Computed values

At the PBE0-D3(BJ)/SMD//B3LYP-D4 level, Si-N bond breaking by H2O (H2SO4-assisted, aqueous, Si3N4 cluster model SiF3-NHSiH3) (associative mechanism, 3 additional explicit waters, preformed etchant complex at 1 mol/L) (remark: this method missed its lab check; the change with temperature is unreliable; rough, as its top isn't a saddle; ωB97M-V's Si-N barriers are far below those from measured etch rates) shows a log10 of the Eyring rate per bond in s⁻¹ (80 °C, 1 mol/L of preassociated etchant) of 5.6 and a log10 of the Eyring rate per bond in s⁻¹ (160 °C, 1 mol/L of preassociated etchant) of 5.1. According to ωB97M-V/C-PCM//B3LYP-D4, HF2⁻-mediated Ge–O bond scission in the GeO2 model cluster Ge(OGeH3)2(OH)-OGeH3 in water (associative attack at 1 molar etchant, with 3 more water molecules included explicitly) (remark: this method missed its lab check; the change with temperature is unreliable) has a log10 of the Eyring rate per bond in s⁻¹ (80 °C, 1 mol/L of etchant) of 6.2. According to DLPNO-CCSD(T)/CBS//B3LYP-D4 plus ωB97M-V/SMD solvation, OH⁻-mediated Si–O bond scission in the SiO2 model cluster SiF3-OSiH3 in water (associative attack at 1 molar etchant, with 2 more water molecules included explicitly) (remark: this method missed its lab check; the change with temperature is unreliable) has a log10 of the Eyring rate per bond in s⁻¹ (80 °C, 1 mol/L of etchant) of -0.1. According to LC-ωPBE-D3(BJ)/SMD//B3LYP-D4, OH⁻-mediated Ge–O bond scission in the GeO2 model cluster Ge(OH)3-OGe(OH)3 in water (no explicit water beyond the model, etchant concentration 1 mol·L⁻¹, associative mechanism) (remark: this method missed its lab check; the change with temperature is unreliable; with so few waters the barrier may be far off) has a log10 of the Eyring rate per bond in s⁻¹ (80 °C, 1 mol/L of etchant) of 7.9. At the PBE0-D3(BJ)/SMD//B3LYP-D4 level, Ta-N cleavage by F⁻(aq) in TaO(OH)2-NHTaO(OH)2 (oxidized Ta nitride surface, cluster model) (3 extra explicit H2O, [etchant] = 1 M, incoming ligand coordinates to the metal first) (remark: this method missed its lab check; the change with temperature is unreliable; the metal has fewer neighbors than in many solids, so may react far more easily than its film; the metal may hold too few waters; ωB97M-V's barriers on metals are below measured ones; forms with a further bridge, which can be much lower, were left out) shows a log10 of the Eyring rate per bond in s⁻¹ (80 °C, 1 mol/L of etchant) of 7.5. At the r2SCAN-D4/SMD//B3LYP-D4 level, HF-induced splitting of In(OH)2(H2O)-PH2 (InP model cluster) at its In–P bond under aqueous conditions (4 extra explicit H2O, [etchant] = 1 M, incoming ligand coordinates to the metal first) (remark: this method missed its lab check; the change with temperature is unreliable; the metal has fewer neighbors than in many solids, so may react far more easily than its film; the metal may hold too few waters; ωB97M-V's barriers on metals are below measured ones) shows a log10 of the Eyring rate per bond in s⁻¹ (80 °C, 1 mol/L of etchant) of 2.3. According to ωB97M-V/C-PCM//B3LYP-D4, the aqueous oxidation of the Ga-P bond of Ga(OH)2(H2O)-PH2 (a cluster model of GaP) by H2O2 (3 further explicit waters, etchant at 1 mol/L, multistep oxidation) (remark: this method missed its lab check; the change with temperature is unreliable; probably too high, as this functional overestimates saddles with a long O-O bond; the metal has fewer neighbors than in many solids, so may react far more easily than its film; the metal may hold too few waters; ωB97M-V's barriers on metals are below measured ones) has a log10 of the Eyring rate per bond in s⁻¹ (80 °C, 1 mol/L of etchant) of -1.7. According to DLPNO-CCSD(T)/CBS//B3LYP-D4 plus ωB97M-V/SMD solvation, the SiF3-CH2F cluster (modelling a low-k film, as deposited or after a plasma) undergoing Si-C bond cleavage by OH⁻ in water (associative attack at 1 molar etchant, with 3 more water molecules included explicitly) (remark: this method missed its lab check; the change with temperature is unreliable) has a log10 of the Eyring rate per bond in s⁻¹ (80 °C, 1 mol/L of etchant) of -8.8.